With GGA-PBEsol, we obtain for monoclinic Al1 La1 Se2 in Pm, #6 (remark: doubtful: the gap is so narrow that the bands may be crossed or inverted) a theoretical bandgap of 0.1 eV.